formula; symmetry; theory; remark; ΔEf [eV/atom]
As2S2Se; I41md; PET-OMat-S+D3(BJ) (machine-learned potential); doubtful: it relaxed to a cell whose proportions differ from the given one's by over 8%; 0.00